Simulation summary

crystal; symmetry; system; functional; remark; result
YZr4O9; P1; (1-11) surface; r2SCAN+rVV10; may be polar; surface energy 1.3 J/m2
Ca1 La2 O6 Zr1; P21/c; -; HSE; -; net moment 0.0 μB/atom
Lu5 O18 Pb1 Y6; P1; -; r²SCAN; -; energy of formation -3.6 eV/atom
Cu3 Mg2 Pt1; R-3m; (01-12) surface; r²SCAN; -; surface energy 1.5 J/m2
Li2 Mn1 O12 W3; P2/c; -; r2SCAN+U; -; "density 7.13 g/cm³; energy above competing phases 27 meV/atom"
Li1 Sn3; I-42d; -; HSE06+D3; -; net moment 0.0 μB/atom
Au1 Li5 O4; C2/m; -; r²SCAN; -; energy of formation -1.7 eV/atom
Al1 Tc1; P4/mmm; -; r²SCAN; -; "density 7.27 g/cm³; energy above competing phases 198 meV/atom; cohesive energy 5.22 eV/atom; states at Fermi level 0.53 per eV per atom"